formula; space group; case; theory; remark; RPA adsorption energy of H [eV]
MnPd3Cu4 (001); No. 25; sites: 1; RPA, on RPBE's structures; -; -0.17
Li2Sm2Zn15 (10-11); No. 166; sites: 1; RPA, on RPBE's structures; relaxed again to a volume 8% larger than its try's; -0.36